Crystal & System & Method & Remark & ¹⁷O QCC (C_Q) [MHz] & Asymmetry parameter of the nuclear quadrupole interaction \\
\hline
amorphous mixed oxide of indium, gallium and zinc in the atomic proportions 2:3:1 & O atom (bonded to 1 In and 2 Ga; 2.76 Å from the defect) at an O vacancy holding one H (charge +1; as H on metal; the missing O was bonded to 2 Ga and 1 Zn; nearest metals Ga at 1.7 Å, Zn at 2.2 Å, Ga at 2.2 Å, Zn at 2.8 Å and Ga at 3.2 Å) & r2SCAN & such values missed their lab check; a learned potential made the glass; includes a lasting rearrangement of the glass & 4.87 & 0.24 \\
amorphous mixed oxide of indium, gallium and zinc in the atomic proportions 1:4:1 & O atom (bonded to 2 Ga and 1 Zn; 2.85 Å from the defect) at interstitial H (charge +1; as a hydroxyl; nearest metals Ga at 2.4 Å, Ga at 2.4 Å, Ga at 2.8 Å, Zn at 2.9 Å and Ga at 3.0 Å) & r2SCAN & such values missed their lab check; a learned potential made the glass & 4.88 & 0.50 \\